Simulation summary

[r²SCAN] La8RuIr2Pd (P2/m): per-atom electron population of the occupied La(5d) states = 2.0, EF-referenced center of mass of the occupied La 5d partial DOS = -1.95 eV, per-atom electron population of the occupied La(4f) states = 0.2, EF-referenced center of mass of the occupied La 4f partial DOS = -2.20 eV, per-atom electron population of the occupied Ru(4d) states = 7.4, EF-referenced center of mass of the occupied Ru 4d partial DOS = -2.17 eV
[r²SCAN] Sr₄ZnIn₃ (P4/mmm): per-atom electron population of the occupied Zn(3d) states = 10, EF-referenced center of mass of the occupied Zn 3d partial DOS = -7.09 eV, per-atom electron population of the occupied In(5s) states = 1.6, EF-referenced center of mass of the occupied In 5s partial DOS = -5.14 eV, per-atom electron population of the occupied In(5p) states = 2.7, EF-referenced center of mass of the occupied In 5p partial DOS = -1.18 eV
[r2SCAN+rVV10] Sr₂PtBi₂ (C2/m): per-atom electron population of the occupied Pt(5d) states = 9.3, EF-referenced center of mass of the occupied Pt 5d partial DOS = -2.97 eV, per-atom electron population of the occupied Bi(6s) states = 1.8, EF-referenced center of mass of the occupied Bi 6s partial DOS = -11.09 eV, per-atom electron population of the occupied Bi(6p) states = 4.1, EF-referenced center of mass of the occupied Bi 6p partial DOS = -2.61 eV
[r²SCAN] MgSnF₄ (P-1): per-atom electron population of the occupied Sn(5s) states = 1.7, occupied Sn 5s band center relative to the valence band maximum = -3.40 eV, per-atom electron population of the occupied Sn(5p) states = 0.9, occupied Sn 5p band center relative to the valence band maximum = -3.96 eV, per-atom electron population of the occupied F(2p) states = 5.7, occupied F 2p band center relative to the valence band maximum = -4.05 eV
[r2SCAN+rVV10] C₂₆H₂₆N₂O₃S (P1): per-atom electron population of the occupied N(2p) states = 2.8, occupied N 2p band center relative to the valence band maximum = -5.86 eV, per-atom electron population of the occupied S(3p) states = 1.3, occupied S 3p band center relative to the valence band maximum = -6.82 eV
[r2SCAN+rVV10] Ag₂MnAsSe₄ (I-4): per-atom electron population of the occupied As(4p) states = 2.7, per-atom electron population of the occupied Se(4p) states = 4.7, EF-referenced center of mass of the occupied Se 4p partial DOS = -3.26 eV
[r²SCAN] ZrNiSi₂ (Cmcm): per-atom electron population of the occupied Zr(4d) states = 3.2, EF-referenced center of mass of the occupied Zr 4d partial DOS = -2.99 eV, per-atom electron population of the occupied Ni(3d) states = 8.9, EF-referenced center of mass of the occupied Ni 3d partial DOS = -3.18 eV, per-atom electron population of the occupied Si(3p) states = 2.9, EF-referenced center of mass of the occupied Si 3p partial DOS = -4.78 eV
[r²SCAN] K₂NaPbF₈ (P2/m): per-atom electron population of the occupied K(3p) states = 6.0, occupied K 3p band center relative to the valence band maximum = -9.03 eV, per-atom electron population of the occupied Pb(6s) states = 0.8, occupied Pb 6s band center relative to the valence band maximum = -5.64 eV, per-atom electron population of the occupied Pb(6p) states = 0.7, occupied Pb 6p band center relative to the valence band maximum = -2.52 eV
[r2SCAN+rVV10] Y6BiSe4 (Cmcm): per-atom electron population of the occupied Y(4d) states = 2.2, per-atom electron population of the occupied Bi(6s) states = 1.6, EF-referenced center of mass of the occupied Bi 6s partial DOS = -11.51 eV, per-atom electron population of the occupied Bi(6p) states = 3.7, EF-referenced center of mass of the occupied Bi 6p partial DOS = -3.11 eV, per-atom electron population of the occupied Se(4p) states = 4.6
[r2SCAN+U] Co₂(SO₄)₃ (P-1): per-atom electron population of the occupied Co(3d) states = 6.7, occupied Co 3d band center relative to the valence band maximum = -4.87 eV, per-atom electron population of the occupied S(3p) states = 1.2, occupied S 3p band center relative to the valence band maximum = -6.26 eV, per-atom electron population of the occupied O(2p) states = 4.9, occupied O 2p band center relative to the valence band maximum = -3.06 eV
[r2SCAN+rVV10] CsKSn₂O₃ (R-3m): per-atom electron population of the occupied Cs(5p) states = 5.9, occupied Cs 5p band center relative to the valence band maximum = -8.74 eV, per-atom electron population of the occupied K(3p) states = 6.0, occupied K 3p band center relative to the valence band maximum = -14.42 eV, per-atom electron population of the occupied Sn(5s) states = 1.3, occupied Sn 5s band center relative to the valence band maximum = -5.30 eV
[r²SCAN] Na2Ru(NO)(NO2)4(OH)·2H2O (C2/m): per-atom electron population of the occupied O(2p) states = 4.5, occupied O 2p band center relative to the valence band maximum = -3.72 eV